First-principles data

## Ti₂MnCu (P4/mmm)
DFT-r2SCAN results
nearest neighbours (Ti–Cu): 2.65 Å
nearest neighbours (Ti–Mn): 2.65 Å

## CeS₂Cl₂ (C2/m)
r2SCAN+rVV10 results
nearest neighbours (S–S): 2.04 Å
nearest neighbours (Ce–Cl): 2.72 Å

## NbF₅ (C2/m)
r2SCAN+rVV10 results
nearest neighbours (Nb–F): 1.83 Å

## Li₄NiCuGa₂ (P-4m2)
DFT-r2SCAN results
nearest neighbours (Li–Ga): 2.51 Å
nearest neighbours (Ni–Ga): 2.51 Å
nearest neighbours (Li–Li): 2.55 Å
nearest neighbours (Li–Cu): 2.56 Å

## Ti2NbFe5B2 (P4/mbm)
DFT-r2SCAN results
nearest neighbours (Fe–B): 2.04 Å
nearest neighbours (Nb–Fe): 2.48 Å
nearest neighbours (Ti–B): 2.52 Å

## TlCl₄ (C2/m)
r2SCAN+rVV10 results
nearest neighbours (Cl–Cl): 1.99 Å
nearest neighbours (Tl–Cl): 2.60 Å

## Rb₆RhF₁₂ (P-1)
DFT-r2SCAN results
nearest neighbours (Rh–F): 1.90 Å
nearest neighbours (F–F): 1.96 Å
nearest neighbours (Rb–F): 2.58 Å

## Pd3Au8 (C2/m)
DFT-r2SCAN results
nearest neighbours (Au–Au): 2.82 Å
nearest neighbours (Pd–Au): 2.86 Å

## TaGa₂ (I4₁/amd)
DFT-r2SCAN results
nearest neighbours (Ga–Ga): 2.59 Å
nearest neighbours (Ta–Ga): 2.69 Å

## BaSr₂MgCl₈ (P2/m)
r2SCAN+rVV10 results
nearest neighbours (Mg–Cl): 2.52 Å
nearest neighbours (Sr–Cl): 2.88 Å
nearest neighbours (Ba–Cl): 3.00 Å

## NiPt₅ (Cmmm)
DFT-r2SCAN results
nearest neighbours (Ni–Pt): 2.61 Å
nearest neighbours (Pt–Pt): 2.70 Å

## In₅GaBi (P4/mmm)
DFT-r2SCAN results
nearest neighbours (In–Ga): 2.94 Å
nearest neighbours (In–Bi): 3.22 Å

## Zr₂CoPt₃Si₄ (P-4m2)
DFT-r2SCAN results
nearest neighbours (Pt–Si): 2.37 Å
nearest neighbours (Co–Si): 2.39 Å
nearest neighbours (Zr–Si): 2.84 Å

## C8H4F4O (P21/c)
r2SCAN+rVV10 results
nearest neighbours (C–H): 1.08 Å
nearest neighbours (C–O): 1.21 Å
nearest neighbours (C–F): 1.33 Å
nearest neighbours (C–C): 1.38 Å

## Sr₂PtAu₃In₄ (P-4m2)
DFT-r2SCAN results
nearest neighbours (Au–In): 2.70 Å
nearest neighbours (Pt–In): 2.70 Å
nearest neighbours (Sr–Pt): 3.53 Å

## Ba₂Mg₂Ga (C2/c)
DFT-r2SCAN results
nearest neighbours (Mg–Ga): 2.88 Å
nearest neighbours (Ba–Ga): 3.54 Å

## Hf₄Ga₂CN (P-3m1)
DFT-r2SCAN results
nearest neighbours (Hf–N): 2.25 Å
nearest neighbours (Hf–C): 2.26 Å
nearest neighbours (Hf–Ga): 2.88 Å

## Pd₃Au₂Bi₂ (C2/m)
DFT-r2SCAN results
nearest neighbours (Pd–Bi): 2.76 Å
nearest neighbours (Pd–Au): 2.84 Å

## Cu3Ti2Ta2O12 (C2/m)
DFT-r2SCAN results
nearest neighbours (Cu–O): 1.95 Å
nearest neighbours (Ti–O): 1.97 Å
nearest neighbours (Ta–O): 1.98 Å

## Nb₆NiGa (Pm-3)
DFT-r2SCAN results
nearest neighbours (Nb–Nb): 2.51 Å
nearest neighbours (Nb–Ni): 2.85 Å
nearest neighbours (Nb–Ga): 2.87 Å

## K₃ScS₃ (C2/m)
r2SCAN+rVV10 results
nearest neighbours (Sc–S): 2.38 Å
nearest neighbours (K–S): 3.00 Å

## Ti₂ON₂ (P1)
DFT-r2SCAN results
nearest neighbours (Ti–N): 1.92 Å
nearest neighbours (Ti–O): 1.96 Å

## Pd4Cu3In2 (C2/m)
DFT-r2SCAN results
nearest neighbours (Cu–Cu): 2.50 Å
nearest neighbours (Cu–In): 2.69 Å
nearest neighbours (Pd–Cu): 2.69 Å

## AuBe (P2₁3)
DFT-r2SCAN results
nearest neighbours (Au–Be): 2.50 Å